First-principles data

Ge1 La2 Ni3 (space group P-6m2, #187), -0.5% biaxial strain in the (0001) plane by r2SCAN => calculated VBM–CBM gap 0.00 eV
B2 Mn2 Rh1 (space group Cmmm, #65), +1.5% shear strain between [010] and [001] by r2SCAN-L => calculated VBM–CBM gap 0.00 eV
Ir1 Mn1 Mo1 Si1 (space group Imm2, #44) by r2SCAN (remark: doubtful) => calculated VBM–CBM gap 0.00 eV
B2AsP (space group R3m), 1 + 1 superlattice by HSE06 => calculated VBM–CBM gap 1.76 eV
Nb1 O3 Rb1 (space group R3m, #160) by HSE06 => calculated VBM–CBM gap 3.75 eV
ordered GaP0.5Sb0.5 (space group R3m, #160), -1.2% uniaxial strain along [0001] by LDA => calculated VBM–CBM gap 0.00 eV
Pd1 Ta2 (space group P4/nmm, #129), +0.75% shear strain between [001] and [100] by HSEsol+SOC => calculated VBM–CBM gap 0.00 eV
Ge1 Li1 Rh2 (space group Fm-3m, #225), on the lattice of LiCu2Ge by r2SCAN+rVV10 => calculated VBM–CBM gap 0.00 eV
Al1 O4 Ta1 (space group Cmmm, #65) by SG4 => calculated VBM–CBM gap 1.84 eV
Nb2 Re1 S8 Zr1 (space group P3m1, #156), +0.8% biaxial strain in the (0001) plane by v2-sregTM => calculated VBM–CBM gap 0.00 eV
C3 Si2 Zr1 (space group Imm2, #44), -3.6% biaxial strain in the (100) plane, other dimensions held by HSE06 => calculated VBM–CBM gap 0.88 eV
RuAsSe (space group P21/c) by HSE06 => calculated VBM–CBM gap 1.23 eV